Simulation summary

According to RPBE//rev-vdW-DF2, Ti(N(CH3)2)3Cp adsorbed on Al-terminated Al3Ti(110) (remark: the same calculation in rev-vdW-DF2 missed its lab check) has an E_form vs. Ti(N(CH3)2)3Cp(g) of 0.56 eV and a ΔE_form (ref. Ti(s), CH4(g), NH3(g), H2(g)) of 12.38 eV.

At the RPBE//rev-vdW-DF2 level, the COH adsorbate on W(110) (remark: the same calculation in rev-vdW-DF2 missed its lab check) shows a ΔE_f (vs. CH4(g), H2O(g), H2(g)) of 1.20 eV.

According to r²SCAN+rVV10//rev-vdW-DF2, the BC adsorbate on Rh(211) (remark: the same calculation in rev-vdW-DF2 missed its lab check; the slab's lower magnetic state isn't used) has a ΔE_f (vs. BH3(g), CH4(g), H2(g)) of -0.51 eV.

According to optB88-vdW//rev-vdW-DF2, Al(N(CH3)2)(EtCp) adsorbed on Al/Ir-terminated IrAl(110) (remark: the same calculation in rev-vdW-DF2 missed its lab check) has a ΔE_form (ref. Al(s), CH4(g), NH3(g), H2(g)) of 5.36 eV.

According to DD-PBE0, (O2)_i in low-density a-InGaZnO4 (ρ = 5.24 g cm⁻³) (void-adjacent site where it sits as triplet O2 in charge state 0, neither O bonded to a metal, E_F at the CBM, relative to O2 gas) (remark: a learned potential made the glass; not checked against measurements, and a related check on crystals missed; without dispersion; one site in one model) has an E_form, charge state 0 of 0.02 eV, an E_form, charge state -1 of -0.26 eV and an E_form, charge state -2 of -1.48 eV.

According to DFT-HSE06, a-Al2O3/a-SiO2 interface with a nearby oxygen vacancy (at a depth of 1.4 Å in amorphous SiO2 from interface 2, with 1 Al and 1 Si nearest neighbors, E_F = E_VBM of a-Al2O3, relative to molecular O2) (remark: one site in one model; not converged with the cell's size; not checked against measurements) has an E_form(q = +1) of 2.97 eV and an E_form(q = 0) of 5.36 eV.

At the HISS level, one added water molecule (whole or as two hydroxyls) in amorphous Ga-Zn oxide (Ga:Zn = 5:1) (at a site beside a void where it rests at charge 0 as two hydroxyls, with O bonded to Ga at 1.93 Å, Ga at 2.10 Å, and O bonded to Ga at 1.90 Å, Ga at 1.97 Å, Fermi level at the conduction band minimum, against water vapour) (remark: a learned potential made the glass; not checked against measurements, and a related check on crystals missed; without dispersion; one site in one model) shows an E_form, charge state 0 of 0.07 eV.

At the r²SCAN+rVV10//rev-vdW-DF2 level, MoF on a tetragonal MoSi2(110) surface terminated by both Mo and Si atoms (remark: the same calculation in rev-vdW-DF2 missed its lab check) shows an E_form (ref. Mo(s), HF(g), H2(g)) of 0.05 eV.

At the r²SCAN+rVV10//rev-vdW-DF2 level, Ni(cyclo[CCHCHCHCH])(NO)/Ni(111) (remark: the same calculation in rev-vdW-DF2 missed its lab check; a ligand is bound by another atom than usual) shows an E_form (ref. Ni(s), CH4(g), NH3(g), H2O(g), H2(g)) of 7.96 eV.

At the DFT-r2SCAN level, an interstitial N2 in amorphous InGaZnO_x (In:Ga:Zn = 3:2:1) (for E_F at the CB minimum and a reservoir of N2 gas, at the edge of a void where it settles at charge 0 as undissociated N2, one N having zero metal coordination and its partner attached to In at 2.49 Å) (remark: a learned potential made the glass; not checked against measurements; without dispersion; one site in one model) shows an E_form, charge state 0 of 1.50 eV.

At the rev-vdW-DF2 level, CH3CHCH3 adsorbed on the N/Ti-terminated TiN(100) surface (remark: this method missed its lab check) shows a formation energy ΔE_f with respect to gaseous CH4 and H2 of 1.81 eV.

At the optB88-vdW//rev-vdW-DF2 level, Al(CH3)2 adsorbed on the Al/Rh-terminated RhAl(110) surface (remark: the same calculation in rev-vdW-DF2 missed its lab check) shows an E_form (ref. Al(s), CH4(g), H2(g)) of -0.20 eV.